First-principles data

LAK on r2SCAN geometries predicts that an O atom (bonded to 3 In; 2.17 Å from the defect) at interstitial H (charge +1; as a hydroxyl; nearest metals Zn at 2.4 Å, In at 2.7 Å, In at 2.8 Å, In at 3.0 Å and In at 3.5 Å) in indium zinc oxide (amorphous, 5 In per 1 Zn) (remark: such values missed their lab check; a learned potential made the glass) has a quadrupole coupling C_Q of ¹⁷O of 4.74 MHz. HSE06 hybrid DFT gives interstitial O near the interface of SiO2 on Si3N4 (5.8 Å into the amorphous SiO2 from interface 1, bonded to 1 O + 1 Si at charge 0, bonded to 2 Si at charge -2) (remark: one site in one model; the defect moves or rebonds away from this site; its depth differs with its charge) a net spin moment (charge state -2) of 0.00 μB, a length of the O atom's shortest bond, to Si (charge state -2) of 1.581 Å and an intrinsic atomic orbital (IAO) charge of the O atom (charge state -2) of -0.92 e. r2SCAN meta-GGA predicts that Cu on one Ru site paired with F displaced from the center of a second, vacant Ru site in elemental ruthenium (P6_3/mmc) (96-site supercell) has a Cu-F distance (in the most stable configuration found) of 2.23 Å. HSE06-D3(BJ)//r2SCAN+rVV10 with a ωB97M-V cluster correction predicts that the etch step (*Si)SiF3 + *Ge-F → *Si-*Ge + SiF4(g), where the two that stay were already bonded before the step (SiF4 leaving, with a neighbour's F; once the site has reacted with 2 F2) on F-terminated Si0.5Ge0.5(100)-(2×1) with one F per dimer atom (at the Si that starts bonded to F at 1.56, F at 1.58, F at 1.60 and Si at 2.33 Å, whose 2.33 Å bond breaks, 1.22 nm² cell) (remark: r2SCAN+rVV10 missed its lab check on desorption; may include the relief of strain in an etched pit; one random arrangement of the alloy) has a reaction energy (to the separated products) of -0.14 eV. PBEsol ΔSCF on r2SCAN+rVV10 geometries gives an O atom (bonded to H and O; donating an H bond to N) of intact adsorbed H2O2 on pristine (0001) facet of β-phase Si3N4 (coverage 0.67 per nm²) (remark: its lab check passed, but had no case like this; the surface is metastable, as it has a lower form; at best metastable, as a reacted form is lower; less sure, as electrons probably drifted into a level that the hole pulls down) a core-level O 1s binding energy (from the vacuum level of the adsorbate-free surface, calibrated to one measured line) of 538.03 eV. rev-vdW-DF2//r2SCAN+rVV10 gives SiH2I2 adsorbed on the clean La2O3(0001) surface of the hexagonal phase (coverage 0.83 per nm², intact) (remark: not checked against measurements; at best metastable, as a reacted form is lower in r2SCAN+rVV10) an adsorption energy (negative if bound) of -1.14 eV. PBEsol ΔSCF on r2SCAN+rVV10 geometries gives an N atom (in C2H6GaN; bonded to 2 C and Ga; accepting an H bond from O) of the adsorbed product of the step O-Ga(NMe2)2* + H → O-Ga(NMe2)* + HNMe2 (earlier: Ga(NMe2)3 monomer binds at O-H and loses NMe2 as HNMe2) on α-cristobalite SiO2(101) with 4.9 single silanols per nm² (coverage 0.61 per nm²) (remark: its lab check passed, but had no case like this; the product may have lower forms) a core-level N 1s binding energy (from the vacuum level of the adsorbate-free surface, calibrated to one measured line) of 404.22 eV. rev-vdW-DF2 gives an ordered monolayer of the thiol C11H22S (R-SH → RS* + ½ H2, R = undec-10-enyl) on clean NiAl(110) surface (4.33 molecules per nm², 1 per cell) (remark: not checked against measurements) a reaction energy per molecule (from the uncoated surface and the gas, negative if favourable) of -1.93 eV, a reaction energy per area (from the uncoated surface and the gas, negative if favourable) of -8.4 eV/nm² and a work function of the uncoated surface of 4.95 eV. r2SCAN meta-GGA gives a complex of a hydrogen interstitial defect and an oxygen-site vacancy (H_i–V_O) in ordered Hf0.5Zr0.5O2 (Pc) (on the O site with 1 Hf + 2 Zr neighbours at a mean 2.11 Å, net spin 1 μB at charge -2 and 0 μB at charge -3) (remark: one charge would lose its carrier to a band; such values missed their lab check) a relaxation energy (charge -2, from the geometry of charge -3) of 0.94 eV, a Huang Rhys factor (charge -2, from the geometry of charge -3) of 34, an effective phonon energy (charge -2, along the -2/-3 configuration coordinate) of 21 meV and an effective phonon energy (charge -3, along the -2/-3 configuration coordinate) of 19 meV. r2SCAN+rVV10 gives a single Ru adatom at a close-packed step of Pd(100) (remark: this method missed its lab check on metal adatoms; the adatom is metastable, as it's lower once it enters or rearranges the surface; the slab's magnetism may be an artefact) an adsorption energy at the step's foot, from the free atom (negative if bound) of -5.357 eV. B3LYP-D4/C-PCM predicts that the second transition state in the aqueous cleavage of the Si-O bond of Si(OSiH3)(OH)F-OSiH3 (a cluster model of SiO2) by two HF (3 further explicit waters, etchant at 1 mol/L, its parts already together, associative path; at this point: 3 H transfers) has a Si-O distance (bond to the leaving group) of 1.822 Å and a magnitude of the imaginary frequency of 439 cm-1. RPBE + harmonic transition-state theory on rescaled r2SCAN geometries and vibrations predicts that phosphorus hopping between interstitial positions in aluminium (Fm-3m) (remark: not checked against measurements; the barrier differs much at the rougher settings that chose the path; most of the impurity would be trapped at vacancies, so a measured diffusivity would be lower) has a log10 of the diffusivity in m²/s (100 °C) of -9.1, a log10 of the diffusivity in m²/s (400 °C) of -8.5, a log10 of the diffusivity in m²/s (800 °C) of -8.2, an activation energy of diffusion (Arrhenius slope at 400 °C) of 0.10 eV and a log10 of the diffusion prefactor D0 in m²/s (400 °C) of -7.7. PBE0-D3(BJ)/SMD//B3LYP-D4 with 12 explicit outer waters gives the dissociation of aqueous [Ni(NH2OH)(H2O)5]²⁺ into [Ni(NH2OH)(OH)(H2O)4]⁺ and H⁺ (ligand, in any protonation state: hydroxylamine) (remark: the same calculation in ωB97M-V/SMD missed its lab check; the method's mean absolute error on like measurements is 2.2 log units) a pKa at 25 °C of 4.2. HSE06 on r2SCAN geometries gives the recoil ejection of AlF2 from the surface of AlN(0001) with an F to top-Al ratio of 3:4 (kick along the outward normal to the group AlF2 as a whole with ligands that it shared with its neighbours, which has 3 Al-N and 2 F-Al bonds to the surface and whose Al lies 1.69 Å below the highest atom, 1.00 nm² cell at 0 K) (remark: not checked against measurements) a frozen-atom removal energy (to take neutral AlF2 far away with every atom frozen) of 13.84 eV. HSE06 on r2SCAN geometries gives an O atom (bonded to 3 Ga; 2.68 Å from the defect) at interstitial H (charge -1; as H on metal; nearest metals Ga at 1.6 Å, Ga at 2.0 Å, Ga at 2.7 Å, Ga at 2.9 Å and Ga at 2.9 Å) in Ga2O3 (amorphous) (remark: such values missed their lab check; a learned potential made the glass; usually not the lowest form at this charge) a quadrupole coupling C_Q of ¹⁷O of 5.52 MHz. HSE06 ΔSCF on r2SCAN+rVV10 geometries predicts that an F atom (in F4W; bonded to W; F-W 1.84 Å) of the adsorbed product of the step WF5* → WF4* + F* (earlier: WF6 dissociates at its bond to F) on bare monoclinic HfO2(-111) (coverage 0.76 per nm²) (remark: its lab check passed, but had no case like this; the product may have lower forms) has a core-level F 1s binding energy (from the vacuum level of the adsorbate-free surface, calibrated to one measured line) of 691.09 eV. PW6B95-D3(BJ)//ωB97X-D3(BJ) predicts that the gas-phase ligand exchange Rh(EtCp)(cod) + Al(CH3)3 → Rh(CH3)(cod) + Al(EtCp)(CH3)2 (cod: 1,5-cyclooctadiene) (remark: not checked against measurements) has a reaction enthalpy at 298 K of 145.4 kJ/mol. r2SCAN meta-GGA predicts that diffusion of the pair of substitutional Sn and a vacancy on Ni sites along the (110) twin boundary in MnP-type NiSi (remark: not checked against measurements; the defect's lowest form includes an antisite, and might come apart; a path might leave an antisite behind) has a migration barrier (along [001]) of 2.57 eV, a migration barrier (along [1-10]) of 2.57 eV, a migration barrier in the easiest direction minus the bulk's of 0.09 eV and a migration barrier in the easiest direction minus the bulk's, plus the segregation energy of -1.06 eV. ωB97X-D3(BJ) predicts that the gas-phase ligand-exchange TS for WOF4 + SiH2I2 → WOF3I + SiH2FI (singlet path) has a Si-F distance (forming bond) of 1.78 Å and a Si-F Mayer bond order (forming bond) of 0.63. ωB97M-V/SMD//B3LYP-D4 gives the first transition state in the aqueous cleavage of the Si-O bond of Si(CH2CH2CF3)(OH)2-OSiH3 (a cluster model of a low-k film or a silane's monolayer) by H3PO4 (3 further explicit waters, etchant at 1 mol/L, associative path; at this point: Si-O forms and 2 H transfers) a Si-O Wiberg bond order (bond to the leaving group) of 0.44, an intrinsic atomic orbital charge on the central Si of 1.78 e, an intrinsic atomic orbital charge on the leaving O of -0.92 e and a Si-O Wiberg bond order (forming bond) of 0.41. HSE06 hybrid DFT gives silicon-site palladium (Pd_Si) in 4H-carborundum (4H polytype, charge 0, spin 1, on the hexagonal site of Si, about Cs symmetry, nucleus: C with 4 Si at 1.88 to 1.89 Å, 4.76 Å from the atom with the most spin, mean of 3 alike) (remark: the ground state is unsure) an isotropic ¹³C hyperfine coupling a of 7.35 MHz, an axial ¹³C hyperfine coupling b (A∥ = a + 2b) of 1.43 MHz, a net spin on the atom (in its Voronoi cell) of 0.026 electrons, a net s spin on the atom (in its PAW sphere) of 0.002 electrons and a net p spin on the atom (in its PAW sphere) of 0.014 electrons. r2SCAN meta-GGA gives an N dangling bond (backed by two Si) near the interface of Si3N4 on the polar faces of Al0.25Ga0.75N (4.8 Å into the amorphous Si3N4 from interface 2, the N face, (000-1), of Al0.25Ga0.75N against Si3N4, total charge 0, reaction: N-H + H′2 → N-H′ + HH′) (remark: one path at one site in one model; more than one step, with one saddle converged; HSE06 and r2SCAN have different tops; not checked against measurements) a forward barrier of 1.67 eV and a reverse barrier of 1.67 eV. DD-r2SCAN predicts that a complex of zirconium-site scandium and oxygen-site fluorine (Sc_Zr–F_O) in monoclinic zirconium(IV) oxide (P2_1/c) (in its lowest form at each charge) (remark: the supercell may bias an open shell's anisotropy; not checked against measurements) has a lowest principal value of the elastic dipole (positive if it expands the crystal) (charge +1, Fermi level at the valence band top) of -1.6 eV, a middle principal value of the elastic dipole (positive if it expands the crystal) (charge +1, Fermi level at the valence band top) of 0.0 eV and a highest principal value of the elastic dipole (positive if it expands the crystal) (charge +1, Fermi level at the valence band top) of 0.7 eV. RPBE//r2SCAN+rVV10 gives the reaction Pd* + Cl* + HI(g) → PdI* + HCl(g) at a top Pd atom (originally bonded to 4 Cl) on α-PdCl2(110) (1.55 nm² cell) (remark: not checked against measurements) a reaction energy of the ligand's uptake of -0.56 eV.